First-principles data

We ran HSE06 on SnSTe in Cm and found that its calculated electronic band gap is 0.00 eV.